DFT results

formula & symmetry & case & method & remark & result \\
\hline
ScAg$_2$ & I4/mmm, No. 139 & relaxed using the r2SCAN functional & r2SCAN + Boltzmann transport with a constant mean free path & this method missed its lab check; the mean Hall coefficient's sign depends on the scattering that is assumed & ordinary weak-field Hall coefficient at 295 K (negative if electron-like) (field along a) -1.55 ×10⁻¹⁰ m³/C; ordinary weak-field Hall coefficient at 295 K (negative if electron-like) (field along c) 3.20 ×10⁻¹⁰ m³/C; ordinary weak-field Hall coefficient at 295 K (negative if electron-like) (averaged over directions) 0.031 ×10⁻¹⁰ m³/C \\
KPb$_2$ & P6$_3$/mmc, No. 194 & relaxed using the r2SCAN functional & LAK + Boltzmann transport with a constant relaxation time & the same calculation in r2SCAN missed its lab check on Hall coefficients for a constant mean free path & ordinary weak-field Hall coefficient at 295 K (negative if electron-like) (field along a) -3.56 ×10⁻¹⁰ m³/C; ordinary weak-field Hall coefficient at 295 K (negative if electron-like) (field along c) 0.729 ×10⁻¹⁰ m³/C; ordinary weak-field Hall coefficient at 295 K (negative if electron-like) (averaged over directions) -2.13 ×10⁻¹⁰ m³/C \\
LaNiSi2 & Cmcm & r2SCAN structure, axes c < a < b & r2SCAN + spin-orbit coupling + Boltzmann transport with a constant mean free path & the same calculation in r2SCAN missed its lab check; so anisotropic that a polycrystal's value can lie far from the mean & ordinary weak-field Hall coefficient at 295 K (negative if electron-like) (field along a) 3.44 ×10⁻¹⁰ m³/C; ordinary weak-field Hall coefficient at 295 K (negative if electron-like) (field along b) 0.292 ×10⁻¹⁰ m³/C; ordinary weak-field Hall coefficient at 295 K (negative if electron-like) (field along c) 2.00 ×10⁻¹⁰ m³/C; ordinary weak-field Hall coefficient at 295 K (negative if electron-like) (averaged over directions) 1.91 ×10⁻¹⁰ m³/C \\
NaAlGe & P4/nmm, No. 129 & relaxed using the r2SCAN functional & r2SCAN + spin-orbit coupling + Boltzmann transport with a constant relaxation time & the same calculation in r2SCAN missed its lab check on Hall coefficients for a constant mean free path; so anisotropic that a polycrystal's value can lie far from the mean & ordinary weak-field Hall coefficient at 295 K (negative if electron-like) (field along a) 123 ×10⁻¹⁰ m³/C; ordinary weak-field Hall coefficient at 295 K (negative if electron-like) (field along c) -83.8 ×10⁻¹⁰ m³/C; ordinary weak-field Hall coefficient at 295 K (negative if electron-like) (averaged over directions) 53.9 ×10⁻¹⁰ m³/C \\